Calculated properties

Q: What does RPBE give for VPdNi (Imm2)?
A: The density of states within about 0.2 eV of the Fermi level is 0.923 states/eV per atom and the mean Fermi velocity is 3.261 10⁵ m/s.

Q: What does PBEsol give for MnCoPd3Ni3 (P-4m2) (+1% biaxial strain in the (001) plane)?
A: The density of states within about 0.2 eV of the Fermi level is 1.098 states/eV per atom, the spin polarisation near the Fermi level is -69.20 %, the largest spin moment on one atom is 3.496 μB, the energy relative to the unstrained cell is 1.890 meV/atom and the mean in-plane stress, positive in tension is 2.416 GPa.

Task: estimate the r²SCAN result for VSnSe2S2 (P3m1).
Answer: density of states within about 0.2 eV of the Fermi level 0.346 states/eV per atom, spin polarisation near the Fermi level 74.16 % and largest spin moment on one atom 1.396 μB

Task: estimate the PBE result for β′-AgZn (+1% uniaxial strain along [111], other dimensions held).
Answer: density of states within about 0.2 eV of the Fermi level 0.252 states/eV per atom, mean Fermi velocity 14.01 10⁵ m/s, energy relative to the unstrained cell 0.546 meV/atom and uniaxial stress, positive in tension 1.437 GPa